DFT results

formula & method & remark & E$_{m}$ of the substitutional Mn–Cu vacancy pair along [1-10] [eV] & E$_{m}$ of the substitutional Mn–Cu vacancy pair along [11-3] [eV] & E$_{m}$(Mn_i) along [1-10], interstitial or interstitialcy [eV] \\
\hline
grain-boundary diffusion of Mn along the Σ11 (332)[1-10] symmetric tilt boundary of fcc Cu & DFT (r2SCAN) & this method missed its lab check & 0.92 & 1.57 & 1.02 \\